Computed values

formula, space group, case, method, remark, result
CaCuAs(110), I4₁md, thickness t = 5.8 Å, DFT (LDA), -, ionization potential (IP) 4.02 eV
NbMo₈(110), I4/mmm, thickness t = 6.7 Å, DFT (r2SCAN), -, average nearest-neighbor distance ⟨dNN⟩ 2.685 Å; z_max − z_min of the slab's atomic positions 4.380 Å; minimum distance between any two atoms 2.677 Å
CsScS₂, R3m, -, DFT-PBEsol, -, bulk elastic modulus 50 GPa
K₂PbSn₂Se₄, C2/m, "Sb replacing Sn, 1 out of 12", DFT-PBEsol, doubtful, substitution energy 1.03 eV
Ag₂CuAl₂, R3m, "Pd replacing Cu, 1 out of 7", HSEsol, -, D(E) averaged from about 0.4 eV below to about 0.4 eV above EF 0.258 states/eV per atom
Bi₄S₃OTe₂, C222, -, PBEsol+D3(BJ), doubtful: it includes the strain energy of another functional's geometry, mixing energy relative to Bi₂O₂Te and Bi₂S₂Te in the I4/mmm structure 77.75 meV/atom
SrPd₂GaSn(100), P4/nmm, thickness t = 6.9 Å, DFT (LDA), -, D(E) averaged from about 0.2 eV below to about 0.2 eV above EF 0.620 states/eV per atom
ordered In₀.₅Ga₀.₅S, P6₃mc, "2D slab, thickness 1 layer", r²SCAN+D4, doubtful, ionization potential (IP) 6.79 eV
Ba₂Au₄ZnGe₃, P-4m2, -, BEEF-vdW, -, D(E) averaged from about 0.4 eV below to about 0.4 eV above EF 0.451 states/eV per atom
ZrTaW₂C₄(001), P2₁/m, thickness t = 9.0 Å, hybrid DFT (HSE06), -, work function φ 3.22 eV
TaSi₂C₃, Cmc2₁, -, PET-OMat-S (machine-learned potential), -, formation energy per atom 0.00 eV/atom
BaZnCl₄, Pbcn, -, hybrid DFT (HSE06), -, "calculated direct gap Eg,dir 6.155 eV"
Ca2Rh3As, R-3m, "neutral B interstitial, 24-atom cell", HISS+SOC, -, D(E) averaged from about 0.4 eV below to about 0.4 eV above EF 0.313 states/eV per atom
Co₃Pt₅(110), P4/mmm, thickness t = 9.5 Å, HSEsol, "doubtful: the cells may be in different spin or electronic states, so their differences needn't come from the stated change", total magnetic moment per atom 1.04 μ_B/atom
Y10Ga3As3, P-62m, "neutral Ga-on-Y antisite (8-fold site), 32-atom cell", DFT (r2SCAN), -, D(E) averaged from about 0.4 eV below to about 0.4 eV above EF 0.587 states/eV per atom
MgTlO₆I(11-20), P312, thickness t = 10.4 Å, DFT-PBEsol, -, ionization potential (IP) 7.38 eV